DFT results

Compound & Case & Method & Remark & C 1s BE (vs. E_vac of the adsorbate-free surface, one-point calibration to experiment) [eV] \\
\hline
bare α-Al2O3(0001) & C atom (in C11H10Co2O5; bonded to O and Co; one of 5 alike) of the adsorbed product of the step CCTBA → CO* + C11H10Co2O5* (CCTBA dissociates at its Co-C bond), coverage 0.73 per nm² & r2SCAN ΔSCF on r2SCAN+rVV10 geometries & its lab check passed, but had no case like this; the product may have lower forms; less sure, as electrons probably drifted into a level that the hole pulls down & 292.17 \\